Calculated properties

[HSE06] BiWSbO6 (C2, No. 5): atomic volume = 14.4 Å³ per atom
[r2SCAN] Hf5Zr2N2 (C2/m): atomic volume = 18.2 Å³ per atom
[r2SCAN] ScNbSb (I4/mmm, No. 139): atomic volume = 21.2 Å³ per atom
[r2SCAN+U] Rb2Fe2TiMo6O24 (P-1, No. 2): atomic volume = 16.4 Å³ per atom
[optB86b-vdW] ZrW7 (P4/mmm, No. 123): atomic volume = 16.4 Å³ per atom
[r2SCAN] Ca6SiO8 (Fm-3m, No. 225): atomic volume = 13.5 Å³ per atom
[r2SCAN+U] Li3CuO3 (P42/mnm, No. 136): atomic volume = 9.6 Å³ per atom
[PBEsol] NaZnAl (Pnma): atomic volume = 19.8 Å³ per atom